DFT results

| formula | space group | theory | result |
|---|---|---|---|
| Zn2PdMg | #139 | HSE06 | elastic constant C13 64.47 GPa; elastic constant C33 150.4 GPa; elastic constant C44 71.21 GPa; Poisson's ratio (Hill average) 0.321 |
| MgBaGeSe4 | #125 | PBEsol | elastic constant C13 11.80 GPa; elastic constant C33 61.16 GPa; elastic constant C44 7.45 GPa; Poisson's ratio (Hill average) 0.298; longitudinal speed of sound in a polycrystal 3.021 km/s; transverse speed of sound in a polycrystal 1.621 km/s |